DFT results

Formula & Space group & Method & Remark & Result & experimental value \\
\hline
Hg₅Ag₂Tl₄Te₈ & P1̄, No. 2 & DFT-PBEsol & - & bulk modulus 29 GPa & - \\
TiAl₂Mn₅K₃O₁₆ & P1, No. 1 & r2SCAN+rVV10 & - & formation energy -2.48 eV/atom & - \\
MoBeO₄ & I4̄, No. 82 & DFT-r2SCAN & - & volume 19.1 Å³/atom & - \\
NbTiMgTlNaTe₅(0 0 1) slab & Pm, No. 6 & DFT-r2SCAN & - & surface energy 0.19 J/m2 & - \\
Ni₃ZnO₄ & P4/mmm, No. 123 & r2SCAN+U & - & density 6.82 g/cm³; energy above competing phases 27 meV/atom & - \\
Ni₂Mg₅NaO₈ & R3̄m, No. 166 & r2SCAN+U & - & volume 9.5 Å³/atom & - \\
ZnCd₃O₄ & R3̄m, No. 166 & DFT-r2SCAN & - & shear modulus 49 GPa; Young's modulus 134 GPa & - \\
Sc2TiMnRh2 & P-3m1 & DFT-r2SCAN & - & shear modulus 40 GPa; Young's modulus 109 GPa & - \\
CoNiCu & P-3m1 & DFT-PBEsol & - & formation energy 0.01 eV/atom & - \\
Pt₃Co & P6₃/mmc, No. 194 & DFT-r2SCAN & - & formation energy -0.05 eV/atom & - \\
IrY₂Se₅ & Pbam, No. 55 & r2SCAN+rVV10 & - & net magnetic moment 0.00 μB/atom & - \\
MnMoP & Pnma, No. 62 & DFT-r2SCAN & - & formation energy -0.50 eV/atom & - \\
monoclinic GaTlSe₂(1 1 2̄) slab & - & r2SCAN+rVV10 & perhaps lowered by a distortion & surface energy 0.36 J/m2 & - \\
Gd₂KCl₄ & C2/m, No. 12 & DFT-r2SCAN & - & shear modulus 18 GPa; Young's modulus 45 GPa & - \\
Pd₅Co₄W & Cmmm, No. 65 & DFT-r2SCAN & - & density 11.78 g/cm³; energy above competing phases 116 meV/atom; cohesive energy 4.68 eV/atom; states at Fermi level 0.77 per eV per atom & - \\
Mo₅S₁₂ & P622, No. 177 & rev-vdW-DF2 & - & formation energy -0.36 eV/atom & - \\
chalcopyrite ZnSiP₂(1 0 0) slab & I4̄2d, No. 122 & DFT-r2SCAN & - & surface energy 1.13 J/m2 & - \\
In₂Mg₃Si₃O₁₂ & Ia3̄d, No. 230 & DFT-r2SCAN & - & formation energy -2.66 eV/atom & - \\
WSnRaO₆ & P2₁/c, No. 14 & DFT-r2SCAN & - & density 7.85 g/cm³; energy above competing phases 53 meV/atom; cohesive energy 5.76 eV/atom & - \\
Ta2VO7 & C2 & r2SCAN+U+rVV10 & the magnetic order is undecided & net magnetic moment 0.10 μB/atom & - \\
PdMgY₂O₅ & Pc, No. 7 & DFT-r2SCAN & - & density 5.35 g/cm³; energy above competing phases 85 meV/atom; cohesive energy 6.00 eV/atom & - \\
CoHf₂SrP₄ & P2₁/m, No. 11 & DFT-r2SCAN & - & net magnetic moment 0.00 μB/atom & - \\
monoclinic MoZnO₄ & - & DFT-r2SCAN & - & density 5.72 g/cm³; energy above competing phases -26 meV/atom; cohesive energy 5.06 eV/atom & MoZnO4 (P-1): density 4.34 g/cm³ \\
Mn₄WNb₇Ge₂ & Pmm2, No. 25 & DFT-r2SCAN & - & largest atomic moment 2.90 μB; magnetisation 0.00 T; size of the spin polarisation at Fermi level 0.00 %; lead of parallel spins over the best other order -95 meV per magnetic atom & - \\